DFT results

Na$_{2}$LaSbTe$_{2}$S$_{2}$ (P2/m) was studied in PBEsol, where its theoretical band gap equals 1.2 eV.
The (11-20) surface of Hf2S (P-3m1) (6.8 Å film) was studied in r²SCAN, where its electron work function equals 3.4 eV.
Within HSE06, the (10$\bar{1}$0) surface of GdLa$_{2}$O$_{3}$ (P$\bar{3}$m1) (thickness t = 6.1 Å) is found to have a theoretical band gap of 0.0 eV.
Within PBEsol, a (110) film of AuCu2Zn (about 9 Å thick ({101} on the underlying tetragonal axes), with Hg for the outermost Au) is found to have a theoretical band gap of 0.0 eV.